First-principles data

Within r2SCAN+U, Ni3Na2O6 in C2/m (temperature: 300) is found to have a r2SCAN+U BTE 4ph share of heat-carrying phonon scattering at T = 300 K of 8.2 % and a MFP above which phonons contribute half of κ_L at 300 K from the Boltzmann transport equation with r²SCAN+U of 24.2 nm.
CdMnSnO4 in P4122 (temperature: 300) was studied in r2SCAN+U, where its r2SCAN+U BTE 4ph share of heat-carrying phonon scattering at T = 300 K equals 4.0 % and its MFP above which phonons contribute half of κ_L at 300 K from the Boltzmann transport equation with r²SCAN+U equals 126.8 nm.
Within r2SCAN+U, MnVO4 in Pnma (temperature: 300) is found to have a r2SCAN+U BTE 4ph share of heat-carrying phonon scattering at T = 300 K of 5.1 % and a MFP above which phonons contribute half of κ_L at 300 K from the Boltzmann transport equation with r²SCAN+U of 19.0 nm.
Sr2FeSbO6 in P21/c (temperature: 300) was studied in r2SCAN+U, where its r2SCAN+U BTE 4ph share of heat-carrying phonon scattering at T = 300 K equals 16.8 % and its MFP above which phonons contribute half of κ_L at 300 K from the Boltzmann transport equation with r²SCAN+U equals 6.1 nm.
ZrMnO3 in R-3 (temperature: 300) was studied in r2SCAN+U, where its r2SCAN+U BTE 4ph share of heat-carrying phonon scattering at T = 300 K equals 8.8 % and its MFP above which phonons contribute half of κ_L at 300 K from the Boltzmann transport equation with r²SCAN+U equals 53.1 nm.
neltnerite (Mn6CaSiO12) (temperature: 300) was studied in r2SCAN+U, where its r2SCAN+U BTE 4ph share of heat-carrying phonon scattering at T = 300 K equals 11.4 % and its MFP above which phonons contribute half of κ_L at 300 K from the Boltzmann transport equation with r²SCAN+U equals 29.2 nm.
Within r2SCAN+U, Ga2Al2Sb2O9 in Pbam is found to have a r2SCAN+U BTE 4ph share of heat-carrying phonon scattering at T = 300 K of 3.5 %.
Within r2SCAN+U, Fe3Ga2P4O16 in P-1 (temperature: 300) is found to have a r2SCAN+U BTE 4ph share of heat-carrying phonon scattering at T = 300 K of 17.0 % and a MFP above which phonons contribute half of κ_L at 300 K from the Boltzmann transport equation with r²SCAN+U of 28.5 nm.
Within r2SCAN+U+rVV10, CoCu2TeO6 in I212121 is found to have a r2SCAN+U BTE 4ph share of heat-carrying phonon scattering at T = 300 K of 19.0 % and a MFP above which phonons contribute half of κ_L at 300 K from the Boltzmann transport equation with r²SCAN+U of 33.6 nm.
Within r2SCAN+U, Ti5Pb5O14 in P1 is found to have a r2SCAN+U BTE 4ph share of heat-carrying phonon scattering at T = 300 K of 13.5 %.
Within r2SCAN+U, V4MgO10 in Amm2 (temperature: 300) is found to have a r2SCAN+U BTE 4ph share of heat-carrying phonon scattering at T = 300 K of 24.0 % and a MFP above which phonons contribute half of κ_L at 300 K from the Boltzmann transport equation with r²SCAN+U of 10.0 nm.
Fe2Ba3TeO9 in P63/mmc (temperature: 300) was studied in r2SCAN+U, where its r2SCAN+U BTE 4ph share of heat-carrying phonon scattering at T = 300 K equals 7.4 % and its MFP above which phonons contribute half of κ_L at 300 K from the Boltzmann transport equation with r²SCAN+U equals 37.4 nm.
NiAsO3 in P-31m (temperature: 300) was studied in r2SCAN+U, where its r2SCAN+U BTE 4ph share of heat-carrying phonon scattering at T = 300 K equals 3.2 %, its MFP above which phonons contribute half of κ_L at 300 K from the Boltzmann transport equation with r²SCAN+U equals 88.3 nm and its enhancement of lattice thermal conductivity by isotopic purification at 300 K (r2SCAN+U) equals 0.9 %.
Within r2SCAN+U, Cu2Ba4O7 in P21/c is found to have a r2SCAN+U BTE 4ph share of heat-carrying phonon scattering at T = 300 K of 5.1 %.
alpha-Ga2O3 was studied in r2SCAN+U, where its r2SCAN+U BTE 4ph share of heat-carrying phonon scattering at T = 300 K equals 4.8 %.
A-site-ordered perovskite Ti4Cu3SrO12 was studied in r2SCAN+U, where its r2SCAN+U BTE 4ph share of heat-carrying phonon scattering at T = 300 K equals 8.0 %.
Within r2SCAN+U+rVV10, VMoO5 in P4/n is found to have a r2SCAN+U BTE 4ph share of heat-carrying phonon scattering at T = 300 K of 8.0 % and a MFP above which phonons contribute half of κ_L at 300 K from the Boltzmann transport equation with r²SCAN+U of 26.9 nm.
O3-CrLiO2 (temperature: 300) was studied in r2SCAN+U, where its r2SCAN+U BTE 4ph share of heat-carrying phonon scattering at T = 300 K equals 21.3 % and its MFP above which phonons contribute half of κ_L at 300 K from the Boltzmann transport equation with r²SCAN+U equals 17.2 nm.
LaBiMn4O12 in P-31m (temperature: 300) was studied in r2SCAN+U, where its r2SCAN+U BTE 4ph share of heat-carrying phonon scattering at T = 300 K equals 4.2 % and its MFP above which phonons contribute half of κ_L at 300 K from the Boltzmann transport equation with r²SCAN+U equals 40.9 nm.
TiSc2O5 in Cmc21 was studied in r2SCAN+U, where its r2SCAN+U BTE 4ph share of heat-carrying phonon scattering at T = 300 K equals 7.6 %.
Within r2SCAN+U, Cr2AgYO8 in I-4 is found to have a r2SCAN+U BTE 4ph share of heat-carrying phonon scattering at T = 300 K of 10.6 %.
Ba4Ag2O7 in P21/c was studied in r2SCAN+U, where its r2SCAN+U BTE 4ph share of heat-carrying phonon scattering at T = 300 K equals 14.0 %.
spinel TiMn2O4 in Fd-3m (temperature: 300, grain: 50) was studied in r2SCAN+U, where its r2SCAN+U BTE 4ph share of heat-carrying phonon scattering at T = 300 K equals 6.9 %, its MFP above which phonons contribute half of κ_L at 300 K from the Boltzmann transport equation with r²SCAN+U equals 77.9 nm and its fraction of bulk lattice thermal conductivity retained at a grain size of 50 nm (300 K, r2SCAN+U) equals 46.6 %.
Ta8Cr3O24 in P2/m (temperature: 300) was studied in r2SCAN+U, where its r2SCAN+U BTE 4ph share of heat-carrying phonon scattering at T = 300 K equals 7.7 % and its MFP above which phonons contribute half of κ_L at 300 K from the Boltzmann transport equation with r²SCAN+U equals 39.6 nm.
Within r2SCAN+U, V2MnO5 in Cmcm (temperature: 300) is found to have a r2SCAN+U BTE 4ph share of heat-carrying phonon scattering at T = 300 K of 22.2 % and a MFP above which phonons contribute half of κ_L at 300 K from the Boltzmann transport equation with r²SCAN+U of 14.8 nm.
Within r2SCAN+U+rVV10, VSr2Br6 in C2/m (temperature: 300) is found to have a r2SCAN+U BTE 4ph share of heat-carrying phonon scattering at T = 300 K of 10.0 % and a MFP above which phonons contribute half of κ_L at 300 K from the Boltzmann transport equation with r²SCAN+U of 23.9 nm.